Within r2SCAN+U, BaSr7Co2Fe6O24 (Amm2) is found to have an abs(C_Q) for Co of 173 MHz and a Co NQR frequency ν_NQR (highest line) of 37.0 MHz.
Within r2SCAN+U, CrTa2O5N (Pc) is found to have an abs(C_Q) for N of 1.44 MHz and a N NQR frequency ν_NQR (highest line) of 1.24 MHz.
Within r²SCAN, TiS (P-6m2) is found to have an abs(C_Q) for S of 1.12 MHz and a S NQR frequency ν_NQR (highest line) of 0.559 MHz.
K2NaBO3 (C2) was studied in r²SCAN, where its abs(C_Q) for B equals 2.55 MHz and its B NQR frequency ν_NQR (highest line) equals 1.28 MHz.
Within r2SCAN+rVV10, La4GaSbO (Cmcm) is found to have an abs(C_Q) for Sb of 75.6 MHz, a Sb NQR frequency ν_NQR (highest line) of 22.6 MHz, an electric field gradient (EFG) V_zz at oxygen nuclei of 0.22 ×10²¹ V/m², an electric field gradient asymmetry η at the oxygen nucleus of 0.30, an abs(C_Q) for O of 0.134 MHz and an O NQR frequency ν_NQR (highest line) of 0.039 MHz.
Within r²SCAN, YCo3GeB (P6/mmm) is found to have an abs(C_Q) for Ge of 48.7 MHz, a Ge NQR frequency ν_NQR (highest line) of 8.12 MHz, an electric field gradient (EFG) V_zz at boron nuclei of -0.23 ×10²¹ V/m², an electric field gradient asymmetry η at the boron nucleus of 0.00, an abs(C_Q) for B of 0.226 MHz and a B NQR frequency ν_NQR (highest line) of 0.113 MHz.
Within r2SCAN+rVV10, K3IBr2 (P-3m1) is found to have an abs(C_Q) for Br of 8.44 MHz and a Br NQR frequency ν_NQR (highest line) of 4.22 MHz.
Within r2SCAN+rVV10, C7H19Cl2N3OPtS (Cc) is found to have an abs(C_Q) for S of 14.6 MHz and a S NQR frequency ν_NQR (highest line) of 7.64 MHz.
Within r²SCAN, Na2MgF4 (Pbam) is found to have an abs(C_Q) for Mg of 6.43 MHz and a Mg NQR frequency ν_NQR (highest line) of 1.71 MHz.
Within r²SCAN, AuHfN (Pmmn) is found to have an abs(C_Q) for N of 0.502 MHz and a N NQR frequency ν_NQR (highest line) of 0.409 MHz.
Within r2SCAN+U, Na2NiRhF8 (Cmmm) is found to have an abs(C_Q) for Ni of 55.4 MHz, a Ni NQR frequency ν_NQR (highest line) of 27.7 MHz, an electric field gradient (EFG) V_zz at rhodium nuclei of -19.8 ×10²¹ V/m² and an electric field gradient asymmetry η at the rhodium nucleus of 0.35.
Ba(SCN)2 (C2/c) was studied in r²SCAN, where its abs(C_Q) for S equals 35.9 MHz and its S NQR frequency ν_NQR (highest line) equals 17.9 MHz.